orthorhombic OsB2, ε_biax = -1% in the (001) plane / r2SCAN / distance from osmium to the furthest atom in its first coordination sphere: 2.299 Å / ε⊥ (normal to the (001) plane): 0.400 %